amorphous Si66Y23P11 oxide; r2SCAN+rVV10 (remark: a learned potential made the glass); amorphous limit of thermal conductivity (Cahill–Pohl) at 300 K: 0.97 W/mK; high-temperature amorphous limit of thermal conductivity (Cahill–Pohl): 1.1 W/mK; longitudinal acoustic velocity: 5.27 km/s; transverse sound velocity v_t: 3.10 km/s
Sb30Ge7Se56S7 glass; r2SCAN+rVV10 (remark: a learned potential made the glass; its conductivities tend to be high); amorphous limit of thermal conductivity (Cahill–Pohl) at 300 K: 0.28 W/mK; high-temperature amorphous limit of thermal conductivity (Cahill–Pohl): 0.29 W/mK; longitudinal acoustic velocity: 2.36 km/s; transverse sound velocity v_t: 1.29 km/s
B55C28H17 glass (ρ = 2.052 g/cm³); r2SCAN+rVV10 (remark: a learned potential made the glass); amorphous limit of thermal conductivity (Cahill–Pohl) at 300 K: 1.9 W/mK; high-temperature amorphous limit of thermal conductivity (Cahill–Pohl): 3.4 W/mK; longitudinal acoustic velocity: 11.0 km/s; transverse sound velocity v_t: 6.54 km/s
amorphous Zn50In29Ga21 oxide; r2SCAN+rVV10 (remark: a learned potential made the glass); amorphous limit of thermal conductivity (Cahill–Pohl) at 300 K: 0.92 W/mK; high-temperature amorphous limit of thermal conductivity (Cahill–Pohl): 1.0 W/mK; longitudinal acoustic velocity: 4.99 km/s; transverse sound velocity v_t: 2.50 km/s
51HfO2-39TiO2-10ZrO2 glass (mol%); r2SCAN+rVV10 (remark: a learned potential made the glass); amorphous limit of thermal conductivity (Cahill–Pohl) at 300 K: 0.97 W/mK; high-temperature amorphous limit of thermal conductivity (Cahill–Pohl): 1.1 W/mK; longitudinal acoustic velocity: 5.07 km/s; transverse sound velocity v_t: 2.63 km/s
Sb60Se40 glass; r2SCAN+rVV10 (remark: a learned potential made the glass; its conductivities tend to be high); amorphous limit of thermal conductivity (Cahill–Pohl) at 300 K: 0.29 W/mK; high-temperature amorphous limit of thermal conductivity (Cahill–Pohl): 0.29 W/mK; longitudinal acoustic velocity: 2.47 km/s; transverse sound velocity v_t: 1.34 km/s
amorphous Ge5S50Te45; r2SCAN+rVV10 (remark: a learned potential made the glass; its conductivities tend to be high); amorphous limit of thermal conductivity (Cahill–Pohl) at 300 K: 0.27 W/mK; high-temperature amorphous limit of thermal conductivity (Cahill–Pohl): 0.28 W/mK; longitudinal acoustic velocity: 2.33 km/s; transverse sound velocity v_t: 1.26 km/s
62HfO2-38ZrO2 glass (mol%); r2SCAN+rVV10 (remark: a learned potential made the glass); amorphous limit of thermal conductivity (Cahill–Pohl) at 300 K: 0.95 W/mK; high-temperature amorphous limit of thermal conductivity (Cahill–Pohl): 1.1 W/mK; longitudinal acoustic velocity: 5.04 km/s; transverse sound velocity v_t: 2.61 km/s
Si34Te66 glass; r2SCAN+rVV10 (remark: a learned potential made the glass; its conductivities tend to be high); amorphous limit of thermal conductivity (Cahill–Pohl) at 300 K: 0.25 W/mK; high-temperature amorphous limit of thermal conductivity (Cahill–Pohl): 0.25 W/mK; longitudinal acoustic velocity: 2.31 km/s; transverse sound velocity v_t: 1.30 km/s
Ge24Se76 glass; r2SCAN+rVV10 (remark: a learned potential made the glass; its conductivities tend to be high); amorphous limit of thermal conductivity (Cahill–Pohl) at 300 K: 0.24 W/mK; high-temperature amorphous limit of thermal conductivity (Cahill–Pohl): 0.24 W/mK; longitudinal acoustic velocity: 2.07 km/s; transverse sound velocity v_t: 1.14 km/s
Hf0.54Sc0.46O0.708N0.708 glass; r2SCAN+rVV10 (remark: a learned potential made the glass); amorphous limit of thermal conductivity (Cahill–Pohl) at 300 K: 0.99 W/mK; high-temperature amorphous limit of thermal conductivity (Cahill–Pohl): 1.1 W/mK; longitudinal acoustic velocity: 5.44 km/s; transverse sound velocity v_t: 2.84 km/s